Formula, Case, Functional, Remark, Result
Si4O5N2 on (001)-oriented Si, "Si dangling bond (backed by three Si, a centre of the Pb family) near the interface, 0.9 angstroms inside the silicon from interface 1", HSE06, one site in one model; this method failed its lab check, vertical level above valence band of Si (charge 0 to -1) 1.32 eV; relaxation energy after the vertical transition (charge 0 to -1) 0.24 eV; vertical level above valence band of Si (charge -1 to 0) 0.64 eV; relaxation energy after the vertical transition (charge -1 to 0) 0.43 eV; mass-weighted displacement ΔQ between the charge states (0/-1) 3.7 amu^½ Å
interstitial H near the HfO2/Si(001) interface, "0.3 Å into the Si from interface 1, the upper (001) face of Si against HfO2, bonded to 1 O at charge +1, bonded to 2 Hf at charge -1", HSE06, one site in one model; one charge is only metastable; a lower state of another sort isn't counted; its depth differs with its charge; this method missed its lab check; includes rebonding, vertical level above valence band of Si (charge 0 to +1) 0.19 eV; relaxation energy after the vertical transition (charge 0 to +1) 2.90 eV; mass-weighted displacement ΔQ between the charge states (+1/0) 8.8 amu^½ Å
near-interface Si vacancy in SiO2/Si(110), "depth 8.6 Å in Si (interface 1), site coordinated by 4 Si", HSE06, one site in one model; this method missed its lab check; includes rebonding, vertical level above valence band of Si (charge -1 to -2) 1.30 eV; relaxation energy after the vertical transition (charge -1 to -2) 0.38 eV; vertical level above valence band of Si (charge -2 to -1) 0.74 eV; relaxation energy after the vertical transition (charge -2 to -1) 0.18 eV; mass-weighted displacement ΔQ between the charge states (-1/-2) 10.5 amu^½ Å
interstitial H near the Si3N4/Si(001) interface, "7.2 Å into Si, measured from interface 1, 2 Si bonds (q = +1), 1 Si bonds (q = -1)", HSE06, one site in one model; a metastable level; this method missed its lab check, vertical level above valence band of Si (charge +1 to 0) 1.04 eV; relaxation energy after the vertical transition (charge +1 to 0) 0.10 eV; vertical level above valence band of Si (charge 0 to +1) 0.84 eV; relaxation energy after the vertical transition (charge 0 to +1) 0.10 eV; mass-weighted displacement ΔQ between the charge states (+1/0) 1.0 amu^½ Å
O vacancy near the interface of HfO2/SiO2 on the Si(001) substrate, "interface 4 (bottom Si(001) face against a-SiO2), d = 2.6 Å into the SiO2, site bonded to 2 Si atoms", HSE06, one site in one model; one charge is only metastable; not converged with the cell's size; this method missed its lab check, vertical level above valence band of Si (charge +2 to +1) 1.22 eV; relaxation energy after the vertical transition (charge +2 to +1) 1.76 eV; mass-weighted displacement ΔQ between the charge states (+2/+1) 3.6 amu^½ Å
O vacancy near the interface of Hf0.5Zr0.5O2/SiO2 on the Si(001) substrate, "0.9 Å into the amorphous Hf0.5Zr0.5O2 from interface 3, the second interface of SiO2 with Hf0.5Zr0.5O2, at a site bonded to 1 Si + 2 Zr", HSE06, one site in one model; one charge is only metastable; the glass itself may hold the carrier; this method missed its lab check, vertical level above valence band of Si (charge -1 to 0) 0.30 eV; relaxation energy after the vertical transition (charge -1 to 0) 1.01 eV; mass-weighted displacement ΔQ between the charge states (0/-1) 3.7 amu^½ Å